Simulation summary

DFT (PBEsol) run on Cd2Mg3S2Te3 in R3m, -1% biaxial strain in the (0001) plane (remark: without LO-TO splitting) finished: highest-frequency Γ mode without LO–TO splitting = 305 cm-1
PET-OMat-S+D3(BJ) (machine-learned potential) run on ordered In0.5Ga0.5S in R3m, -1% uniaxial deformation along [0001] (remark: without LO-TO splitting) finished: highest-frequency Γ mode without LO–TO splitting = 330 cm-1
DFT (r2SCAN) run on Al5As2Bi3 in R3m, on the lattice of Al5As2Sb3 (remark: without LO-TO splitting) finished: highest-frequency Γ mode without LO–TO splitting = 380 cm-1
DFT (r2SCAN) run on K4H3F in I4/mmm, at 1.5 GPa (remark: without LO-TO splitting) finished: highest-frequency Γ mode without LO–TO splitting = 705 cm-1